Calculations on the (110) face of bismuth pyrotitanate (Bi2Ti2O7) (C2/m, no. 12) (16.7 Å thick film) with PBEsol yield a surface energy σ of 0.5 J/m².
Calculations on AlCo5NbTi (P4/mmm, no. 123) with r2SCAN yield a unit-cell parameter a of 3.815 angstrom and a c of 6.567 angstrom.
With LDA, we obtain for the N(i)[0] defect in Ca3AsP2 (P-62m, no. 189) (36-atom cell, chemical potentials of the pure elements) (remark: doubtful: it includes the strain energy of another functional's geometry) an E_form of -0.3 eV.
With HSEsol, we obtain for a (101) film of Sr6Sb3O2 (about 15 Å thick (on the ordered crystal's own axes), with N for the outermost O) an E_vac − EF of 3.6 eV.
Calculations on a VSr2N3(001) slab (C2/c, no. 15) (12.2 Å thick film) with HSE06 yield a calculated band gap of 2.8 eV.
With HSE06, we obtain for Na3Ba3As2Bi (P-62m, no. 189) a formation energy from the elements of -1.0 eV per atom.
With GLLB-SC, we obtain for the (010) surface of TiSiO4 (Cmmm) (6.3 Å film) a calculated band gap of 3.4 eV.
Calculations on a Zn2Ni6C(111) slab (Fm-3m, no. 225) (12.5 Å thick film) with PBEsol yield an E_vac − EF of 5.3 eV.
With r2SCAN, we obtain for a WNb8(110) slab (I4/mmm, no. 139) (13.8 Å thick film) an average nearest-neighbor distance ⟨dNN⟩ of 2.787 angstrom, a film thickness (nucleus to nucleus) of 11.47 angstrom and a closest atom–atom distance of 2.739 angstrom.
With v2-sregTM, we obtain for Pt substituting for Ta in Ca2Ta2O7 (Fd-3m) (1 in 8) a cell spin magnetic moment of 1.004 μB and a maximum atom-resolved spin moment of 0.146 μB.
Calculations on W4Mo2TaNb2 (C2/m, no. 12) with r²SCAN+D3(BJ) yield a calculated band gap of 0.0 eV.
Calculations on Ge substituting for O (1-fold site) in tetragonal PbTiO3 (P4mm) (1 in 18) with DSH yield a calculated largest eigenvalue gap in the neighborhood of the Fermi level of 1.287 eV, a calculated E_gap (HOMO-LUMO) of 1.287 eV, a cell spin magnetic moment of 2 μB and a maximum atom-resolved spin moment of 0.521 μB.
With PBEsol, we obtain for a neutral B interstitial in V15Ru (Pm-3m) (32-atom cell) a DOS within ~0.4 eV of EF of 1.251 states/eV per atom.
With PBEsol, we obtain for Ti substituting for Sc in Sc2Ni2O7 (Fd-3m) (1 in 8) a unit-cell parameter a of 9.402 angstrom, an avg. dopant–NN distance (8 neighbors) of 2.126 angstrom and a relative change in volume per atom of -0.701 %.
Calculations on the (11-20) surface of Al2AsSb (P3m1) (4.2 Å film) with vdW-DF3-opt1 yield a calculated Eg^dir of 1.815 eV.
Calculations on GaPtSr (P6_3/mmc, no. 194) with optB86b-vdW yield a DOS within ~0.4 eV of EF of 0.580 states/eV per atom.